First-principles data

compound; symmetry; system; method; remark; result
InAs; F-43m; Fe on In's site at the coherent twin boundary on (111), rotation twin, q = 0; HSE06 on r2SCAN geometries; not checked against measurements; segregation energy at the site closest to the fault plane (negative = bound) -0.009 eV
amorphous indium gallium zinc oxide with an atomic ratio of In:Ga:Zn = 2:3:1; -; "O atom (neighbours Zn at 2.00 Å (which has 4 O), In at 2.19 Å (6 O), In at 2.23 Å (4 O), In at 2.25 Å (6 O); 3.45 Å from the defect) at an O vacancy (charge +1; the missing O was bonded to 1 In, 1 Ga and 1 Zn; nearest metals In at 1.9 Å, Zn at 2.3 Å, Ga at 2.6 Å, In at 3.0 Å and In at 3.2 Å)"; HSE06 on r2SCAN geometries; "a learned potential made the glass; this form is never the stable one in HSE06"; "s-projected atomic spin population (PAW sphere) 0.006 electrons; np↑ − np↓ within the atomic PAW sphere 0.040 electrons"
HfO2(-111) (monoclinic, hydroxylated, terminal OH 2.3/nm², bridging OH 2.3/nm²); -; "band of the rock of CH3 bonded to Si (mixed with the antisymmetric Si-C stretch of CH3 bonded to Si; the 2nd highest in wavenumber of 3 such; 2 modes per cell) at the reacting site after the step O-H* + SiMe3(NMe2) → O-SiMe3* + HNMe2, 1.3 nm² per periodic cell"; r2SCAN+rVV10; "such values missed their lab check in r2SCAN+rVV10; the product may have lower forms"; "intensity-weighted ⟨ν̃_harm⟩ 748 cm^-1; harmonic wavenumber ν̃ of the deuterated analogue (D instead of H) 614 cm^-1"
the aqueous cleavage of the Si-Si bond of SiH3-SiH3 (a cluster model of silicon) by OH⁻ with N(CH3)4⁺; -; 3 further explicit waters, etchant at 1 mol/L, its parts already together, associative path; ωB97M-V/C-PCM//B3LYP-D4; this method missed its lab check; "ΔG‡(25 °C, largest rise from reactants or any earlier minimum) 36.5 kJ mol⁻¹; log10 of the Eyring rate constant per bond (s⁻¹) at 25 °C and 1 M preassociated etchant 6.4"
P42/nmc tetragonal Hf0.5Zr0.5O2, Eu on 18.8% of cation sites, compensating O vacancies on 4.69% of O sites; -; zero stress, one Hf13Zr13Eu6O61 special quasirandom structure (SQS); r2SCAN; "the same calculation in r2SCAN+rVV10 missed its lab check; the tetragonal cell is distorted, and is tetragonal only on average; nearer to cubic than to tetragonal"; "εr^S (static, mean) 32.6; smallest eigenvalue of the static εr tensor at zero strain change 28.5; second-largest principal static permittivity at constant strain 32.2; highest principal static k value at fixed strain 37.0"
diamond cubic Si; Fd-3m; C on Si's site next to N on Si's site, charge 0, spin 1/2, about C3v symmetry, nucleus: Si with 4 Si at 2.35 to 2.38 Å, 3.38 Å from the atom with the most spin, mean of 3 alike; HSE06; "sensitive to the k-mesh; rough, as it's sensitive to the k-mesh; the isotropic part lacks core polarization"; "²⁹Si principal hyperfine coupling constant (smallest in magnitude) -27.4 MHz; middle principal silicon-29 HFC value by magnitude -28.1 MHz; silicon-29 hyperfine interaction along the principal axis of strongest coupling -49.4 MHz"
Cr(C3H4N2)(H2O)5³⁺ (aq); -; "octahedral, quartet, ligand bound by 1 ring N, protonated at ring N; ligand, in any protonation state: pyrazole"; ωB97M-V/SMD//B3LYP-D4 with 12 explicit outer waters; -; total intrinsic atomic orbital (IAO) charge on the outer waters 0.91 e
AlTiN2; I41/amd; gold atom occupying an aluminum lattice site, ordered alloy; r2SCAN; -; "net Bader charge of gold 0.29 e; local magnetic moment on Au 0.0 μ_B; relaxation volume ΔV_rel 10.7 Å3; d_min(Au-N) 2.14 Å; d_min(Au-Ti) 2.73 Å"
neutral Mg atom interacting with a neutral K atom in vacuum; -; spin-polarized (unrestricted), lowest state found; scalar-relativistic Hartree-Fock; unlike r2SCAN's; net number of unpaired electrons at 0.6 Å 1
hydrogen substituting for oxygen (H_O) in amorphous InGaZnO4 generated with a cooling rate of 270 K/ps; -; mean over 3 sites with 1 In + 1 Ga + 2 Zn around the site; HSE06; "a learned potential made the glass; not checked against measurements; in r2SCAN it would probably ionise first at some sites"; minimum one-step migration barrier of H from a metal cation to a lattice oxygen, giving OH, in the +1 charge state 1.49 eV
alpha-Ge; -; substitutional nitrogen atom, spin-polarized, total moment 1 μB at charge state 0 and 0 μB at charge state -1, not the lowest-energy structure but a metastable one at charge state 0; DD-r2SCAN; -; "charge-state transition level (0/-) referenced to the VBM 0.33 eV; charge-state transition level (0/-) under the CBM 0.37 eV"
clean (100)-oriented TiN surface; -; "MoOCl4 adsorbed on a full inhibitor layer of pyridine (bound by pyridine → C5H4N* + ½ H2; 4.5 per nm²), less one molecule per cell,, in-plane cell area 1.78 nm²"; r2SCAN+rVV10; -; "closest Cl···Ti contact, Cl of the molecule to Ti of the surface 2.53 Å; height of the precursor's Mo relative to the undisturbed layer's topmost non-H atom -0.2 Å; net Bader charge on the adsorbed molecule -1.15 e"
gaseous [ZnMe2]2; -; -; PBE0-D3(BJ); -; "dipole moment μ 0.01 D; HOMO level -7.27 eV; calculated E_LUMO − E_HOMO 6.75 eV; zero point energy 371.1 kJ mol⁻¹; absolute entropy at 298 K (standard state) 489 J/(mol K); strongest infrared absorption peak, harmonic wavenumber 697 cm^-1"
amorphous Al2O3 network; -; reaction Al-O + CH3OH → Al-OCH3 + H-O of one molecule with one Al-O bond, for one 1.73 Å Al–O bond chosen for its low-energy transition state, attacked Al coordinated by 4 O, leaving O by 3 Al, Al–O–Al angles 127° and 134° to that bond; r2SCAN on r2SCAN+rVV10 geometries; "barely checked against measurements; a learned potential made the glass; other bonds change too; probably about 0.2 eV too low, to judge by coupled cluster on molecules; the search is unsure in glasses with a metal; the attacked bond doesn't fully break; includes a lasting rearrangement of the glass"; energy of the transition state with respect to the separated reactants (free molecule and glass) 1.65 eV
pseudomorphic Ag monolayer on Pt(111); -; -; PBEsol; the added element's arrangement is assumed; E_vac − EF 4.84 eV
amorphous form of In2O3; -; "O atom (bonded to 4 In; 3.50 Å from the defect) at an O vacancy holding one H (charge -1; as H on metal; the missing O was bonded to 3 In; nearest metals In at 1.8 Å, In at 1.9 Å, In at 2.2 Å, In at 3.5 Å and In at 3.5 Å)"; LAK on r2SCAN geometries; "such values missed their lab check; a learned potential made the glass; it may ionize in a larger cell; metals trap two of the electrons, and in HSE06 such forms are almost never as stable as charge +1"; ¹⁷O QCC (C_Q) -1.91 MHz